Computed values

HSE06 hybrid DFT run on CuLi4NF2 (Immm) finished: lowest zone-center optical phonon frequency (negative if imaginary) = -160.4 1/cm
HSE06 hybrid DFT run on CuFeC5N6O (I4mm), (001) plane strained biaxially by -1.2% finished: lowest zone-center optical phonon frequency (negative if imaginary) = 13.75 1/cm
SevenNet-0 (machine-learned potential) run on Sn6SSe3Te2 (Pmm2) finished: lowest zone-center optical phonon frequency (negative if imaginary) = -100.5 1/cm
HSE06 hybrid DFT run on PtWZr6 (I4/mmm), at p = 3 GPa finished: lowest zone-center optical phonon frequency (negative if imaginary) = 108.6 1/cm
r2SCAN meta-GGA run on pyrite-type GeN2, at p = 20 GPa finished: lowest zone-center optical phonon frequency (negative if imaginary) = 240.1 1/cm, one-third of the trace of the high-frequency dielectric tensor = 6.218, mean long-wavelength refractive index = 2.494, refractive index difference ne − no = 0.000
PET-OMat-S (machine-learned potential) run on InGa3AlSb5 (R3m), -1% biaxial strain in the (0001) plane finished: lowest zone-center optical phonon frequency (negative if imaginary) = 29.13 1/cm
SevenNet-0 (machine-learned potential) run on ordered Sn0.3Si0.7 (I-4m2), (001) plane strained biaxially by -1.5% (remark: doubtful: it relaxed to a cell whose proportions differ from the given one's by over 8%) finished: lowest zone-center optical phonon frequency (negative if imaginary) = 37.79 1/cm
DFT (PBEsol) run on infinite-layer NiLaO2 finished: lowest zone-center optical phonon frequency (negative if imaginary) = 108.3 1/cm
r2SCAN meta-GGA run on ZrCs2Br5I (I4mm) finished: lowest zone-center optical phonon frequency (negative if imaginary) = 22.91 1/cm
DFT (PBEsol) run on RbCsHOBr (P1), keeping the CsRbHOCl lattice finished: lowest zone-center optical phonon frequency (negative if imaginary) = 20.37 1/cm, one-third of the trace of the high-frequency dielectric tensor = 2.759, mean long-wavelength refractive index = 1.661
r2SCAN meta-GGA run on BaNa2SnS2Se2 (C2) finished: lowest zone-center optical phonon frequency (negative if imaginary) = 59.84 1/cm
r2SCAN meta-GGA run on NbRh3Ga2 (P4/mmm), on the lattice of VRh3Ga2 finished: lowest zone-center optical phonon frequency (negative if imaginary) = 109.9 1/cm
SevenNet-l3i5 (machine-learned potential) run on CuAgSb2S4 (I-42m) finished: lowest zone-center optical phonon frequency (negative if imaginary) = -43.41 1/cm
DFT (PBEsol) run on Cd5MgS4Te2 (P1) finished: lowest zone-center optical phonon frequency (negative if imaginary) = 35.76 1/cm
r2SCAN meta-GGA run on GaRuBa2O6 (Fm-3m) (remark: not the ground state) finished: lowest zone-center optical phonon frequency (negative if imaginary) = 134.2 1/cm
DFT-LDA run on Cu2RuV (P4/mmm) finished: lowest zone-center optical phonon frequency (negative if imaginary) = 167.8 1/cm
SevenNet-l3i5 (machine-learned potential) run on Al2CoLaMg (P4/mmm) finished: lowest zone-center optical phonon frequency (negative if imaginary) = -85.72 1/cm
DFT (PBEsol) run on RhBaO6I (P312), shear strain of +6.75% between the [11-20] and [0001] directions finished: lowest zone-center optical phonon frequency (negative if imaginary) = 55.70 1/cm, one-third of the trace of the high-frequency dielectric tensor = 5.646, mean long-wavelength refractive index = 2.376
PET-OMat-S (machine-learned potential) run on barium orthostannate (Ba2SnO4) (Pbam) finished: lowest zone-center optical phonon frequency (negative if imaginary) = 64.47 1/cm, lattice thermal conductivity (κxx + κyy + κzz)/3 at 300 K = 2.989 W m⁻¹ K⁻¹, average lattice thermal conductivity of the isotopically pure crystal at 300 K = 2.996 W m⁻¹ K⁻¹
PET-OMAD-S (machine-learned potential) run on PbSiGe6 (I-4) finished: lowest zone-center optical phonon frequency (negative if imaginary) = 52.60 1/cm
DFT (PBEsol) run on Eu2SeTe (Pmmn) finished: lowest zone-center optical phonon frequency (negative if imaginary) = 50.85 1/cm
CHGNet 0.3.0 (machine-learned potential) run on K2CoF2Br2 (C2/m), -1% biaxial strain in the (001) plane finished: lowest zone-center optical phonon frequency (negative if imaginary) = 35.94 1/cm
DFT-LDA run on Pb3BaSe4 (Cmmm) finished: lowest zone-center optical phonon frequency (negative if imaginary) = 25.72 1/cm
AM05 run on AgRh2MgB (P4/mmm) finished: lowest zone-center optical phonon frequency (negative if imaginary) = 81.37 1/cm
PET-OMat-S (machine-learned potential) run on AlPd2Ta (P4/mmm), (001) plane strained biaxially by -1% finished: lowest zone-center optical phonon frequency (negative if imaginary) = 102.0 1/cm
r2SCAN meta-GGA run on AgLiSe (F-43m), keeping the LiAgTe lattice finished: lowest zone-center optical phonon frequency (negative if imaginary) = 42.04 1/cm
r2SCAN meta-GGA run on NaLaOTe (P4/nmm) finished: lowest zone-center optical phonon frequency (negative if imaginary) = 56.36 1/cm, one-third of the trace of the high-frequency dielectric tensor = 5.465, mean long-wavelength refractive index = 2.338, refractive index difference ne − no = -0.098
r2SCAN meta-GGA run on VRh3 (Pm-3m), +1.5% uniaxial strain along [111] finished: lowest zone-center optical phonon frequency (negative if imaginary) = 100.3 1/cm
HSE06 hybrid DFT run on Ta3Ir (Pm-3n) finished: lowest zone-center optical phonon frequency (negative if imaginary) = 96.90 1/cm
MACE-MPA-0 (machine-learned potential) run on WVSr2O6 (Fm-3m) (remark: not the ground state) finished: lowest zone-center optical phonon frequency (negative if imaginary) = -137.4 1/cm
MACE-MPA-0 (machine-learned potential) run on FeInB2O6 (R-3), [11-20] axis strained uniaxially by -1% (remark: not the ground state) finished: lowest zone-center optical phonon frequency (negative if imaginary) = 165.7 1/cm
MACE-MPA-0 (machine-learned potential) run on In3CuN2S2 (P-4m2) finished: lowest zone-center optical phonon frequency (negative if imaginary) = 53.23 1/cm